Calculated properties

Crystal, Case, Method, Remark, Result
otherwise clean 1 ML Ge/Si(001)-(2×1), "reaction GeH3* → GeH2* + H* (decomposition of an adsorbed fragment; the group's H moves to a surface Ge atom that is three or more bonds from its site, and its Ge atom bonds to a surface Ge atom that is two bonds from its site) at the two atoms of one dimer (Ge-GeH3 and Ge-H), 2.36 nm² cell", transition-state theory on HSE06-D3(BJ)//r2SCAN+rVV10, "r2SCAN+rVV10 missed its lab check on barriers; a state with two lone dangling bonds may have a lower, spin-polarized form", "log₁₀ of the first-order rate constant for barrier crossing at 400 °C, in s⁻¹ 3.6; log₁₀ of the first-order rate constant for barrier crossing at 600 °C, in s⁻¹ 5.6; log₁₀ of the first-order rate constant for barrier crossing at 800 °C, in s⁻¹ 6.8; log₁₀ of the first-order rate constant for barrier crossing at 1000 °C, in s⁻¹ 7.6"
tetragonal (P42/nmc) ZrO2 with Ga on 6.25% of the cation sites and compensating vacancies on 1.56% of the O sites, "clamped to the polar phase's (111) plane at +2% biaxial strain, in its own lowest orientation, one quasi-random Zr30Ga2O63 cell", r2SCAN+rVV10, "the tetragonal cell is distorted, and is tetragonal only on average", Ga effective coordination number 4.1; mean interatomic distance from Ga to its bonded neighbors 1.903 Å; Zr effective coordination number 6.3; mean interatomic distance from Zr to its bonded neighbors 2.140 Å; O effective coordination number 3.1; mean interatomic distance from O to its bonded neighbors 2.122 Å
bare (001) face of TiSi₂ in the C54 structure (Strukturbericht notation), "reaction MoCp2H2 → MoH(C5H5)2* + H* (MoCp2H2 = bis(cyclopentadienyl)dihydridomolybdenum), 1.57 nm² cell, gas at 10 Pa", transition-state theory on optB88-vdW//r2SCAN+rVV10, r2SCAN+rVV10 missed its lab check on sticking probabilities; a higher saddle may lie on the way; a structure isn't fully relaxed; assumes that the H is carried off; the adsorbed molecule has a nearly broken bond; the slab has a lower form, "common logarithm of the net per-site reaction rate in s⁻¹ at 150 °C, competition from other reactions ignored 4.2; common logarithm of the net per-site reaction rate in s⁻¹ at 250 °C, competition from other reactions ignored 4.2; common logarithm of the net per-site reaction rate in s⁻¹ at 350 °C, competition from other reactions ignored 4.1; common logarithm of the net per-site reaction rate in s⁻¹ at 450 °C, competition from other reactions ignored 4.1"
fcc Rh Σ3(111)[11̄0] symmetrical tilt grain boundary with Ti solute, one solute atom per 0.75 nm², RPBE, only its sign in r2SCAN was checked against measurements, "Rice-Wang change in work of separation per solute atom, solute at its most stable site on either fracture surface (negative if embrittling) -0.31 eV"
In(CH₃)₃ + SiCl₄ → In(CH₃)₂Cl + SiCl₃CH₃ (gas-phase ligand exchange), -, transition-state theory with Eckart tunneling on ωB97M-V//ωB97X-D3(BJ), not checked against measurements, "log10 rate constant (cm3 molecule-1 s-1, 100 °C, high-P limit) -29.2; log10 rate constant (cm3 molecule-1 s-1, 200 °C, high-P limit) -26.3; log10 rate constant (cm3 molecule-1 s-1, 300 °C, high-P limit) -24.4; log10 rate constant (cm3 molecule-1 s-1, 400 °C, high-P limit) -23.0"
atomic S on the Al/Ni-terminated NiAl(110) surface, "1.4 S atoms/nm², most stable site", rev-vdW-DF2, -, S z-coordinate relative to the top atoms of the clean slab (positive towards vacuum) 1.39 Å; shortest S–Ni distance 2.25 Å; shortest S–Al distance 2.45 Å; AIM atomic charge q_S -1.05 e
a single Cu adatom on bare GaN(10-10), -, PBEsol, the same calculation in r2SCAN+rVV10 missed its lab check on barriers, lowest-barrier direction's hop activation energy 0.607 eV; adatom migration barrier for hopping in the second most favorable direction 1.113 eV
gas-phase reaction Al(dmap)I2 → Al(CH3N(CH2)CH3)I2 + CH3CHO, dmap: 1-dimethylamino-2-propoxide, PBE0-D3(BJ), -, absolute value of the TS imaginary frequency 167 cm-1; d(C–C) at the saddle point for the bond being cleaved 2.526 Å; Al-O bond length in the transition state (breaking bond) 1.955 Å; aluminum-carbon distance in the activated complex (bond being formed) 2.029 Å